When Gd3GaO6 (R3) is calculated with HSE, the computed band gap is 5.39 eV. We ran vdW-DF2 on SrCaHf2N4 (P4mm) and found that its reciprocal of the direction-averaged inverse hole effective mass is 0.668 m_0. When YLiSe2 (I41/amd) is calculated with PET-OMat-S (machine-learned potential), the ΔHf is -1.70 eV/atom. We ran HSE on Rh2FeTa (P4/mmm) and found that its magnetic moment per atom is 0.71 μB/atom. When MgZrCu4 (F-43m) is calculated with r²SCAN, the a-axis length is 7.005 Å, the volumetric mass density is 7.144 g/cm^3 and the mean distance to the closest neighbouring atom is 2.614 Å. We ran SCAN on Al2Hg2Sr (Fmmm) and found that its N(E) within ~0.4 eV of EF is 0.361 states/eV per atom. When ordered AlAs0.2Sb0.8 (Imm2) (P = 0.5 GPa) is calculated with GGA-PBEsol, the lowest optical phonon frequency at Γ (imaginary shown as negative) is 53.22 cm⁻¹, the average lattice thermal conductivity at 300 K is 24.72 W m⁻¹ K⁻¹ and the lattice thermal conductivity (κxx + κyy + κzz)/3 at 300 K with one isotope per element is 25.05 W m⁻¹ K⁻¹. When tetragonal perovskite NbKO3 (+2% uniaxial deformation along [001], cell otherwise fixed) is calculated with GGA-PBEsol, the E_strained − E_unstrained is 2.102 meV atom⁻¹ and the stress along the uniaxial loading direction (positive for tension) is 2.404 GPa. We ran r²SCAN+rVV10 on CuAcSO6 (P312) (remark: doubtful) and found that its reciprocal of the direction-averaged inverse hole effective mass is 5.856 m_0. When PdCuAs (P4/nmm) is calculated with HSE (remark: doubtful: the cell is unstable against strain in DFT), the elastic modulus C11 is 155.1 GPa, the elastic modulus C12 is 138.2 GPa, the elastic modulus C13 is 101.0 GPa, the elastic modulus C33 is 217.7 GPa and the elastic modulus C44 is -28.40 GPa. We ran PET-MAD-S 1.6 (machine-learned potential) on ZnBeTe2 (I-42d) and found that its elastic modulus C44 is 40.44 GPa, its polycrystalline Poisson's ratio ν (Hill average) is 0.245, its longitudinal sound velocity vl (polycrystalline) is 4.120 km/s, its polycrystalline transverse sound velocity is 2.393 km/s and its Debye temperature from elastic constants is 268.8 K. We ran GGA-PBEsol on ordered MgIn0.75Ga0.25 (P4/mmm) and found that its N(E) within ~0.2 eV of EF is 0.368 states/eV per atom. When cubic perovskite FeSrO3 (Pm-3m) is calculated with HSE12, the V/N is 11.2 Å³/atom. We ran WC on KMg4SbBi2 (P4/mmm) (ε_[001] = +2.4%, uniaxial) and found that its E_strained − E_unstrained is 1.925 meV atom⁻¹ and its stress along the uniaxial loading direction (positive for tension) is 0.804 GPa. When RuO2 (P42/mnm) (ε_biax = -1.5% in the (001) plane) is calculated with r²SCAN, the (001) out-of-plane strain is 1.081 %. We ran r²SCAN+rVV10 on TiMnCu2S2Se2 (Fmm2) (remark: not the ground state) and found that its magnetic moment per atom is 0.62 μB/atom. When IrPS (Pmn21) is calculated with r²SCAN, the electron effective mass m* is 0.48 m_0. We ran WC on AlTi6Si (P-6m2) (remark: doubtful: it includes the strain energy of another functional's geometry) and found that its ΔHf is -0.39 eV/atom. We ran revPBE0 on ZnMn3S2Te2 (Pm) and found that its maximum local spin moment is 4.512 μB. When Ni6YP4 (P-6m2) is calculated with GGA-PBEsol, the electrical resistivity at 300 K is 29.5 micro-ohm cm. When Ir2Ni2GeSi (P4mm) is calculated with PBEsol+DMFT, the maximum long-time d-shell magnetic moment in the paramagnetic phase is 0.098 μB, the highest instantaneous on-site magnetic moment of the d electrons is 0.988 μB and the quasiparticle mass enhancement is 1.166. We ran DFT-LDA on InPd2Mn (Fm-3m) (P = 10 GPa) and found that its V/N is 14.4 Å³/atom. We ran MACE-MPA-0 (machine-learned potential) on AlFe2Si (P4/mmm) (ε_biax = -3.6% in the (100) plane) and found that its E_strained − E_unstrained is 36.79 meV atom⁻¹ and its mean in-plane stress σ∥ (positive = tensile) is -15.21 GPa. When Zn3PbSe4 (P-43m) is calculated with HISS+SOC, the computed band gap is 1.05 eV.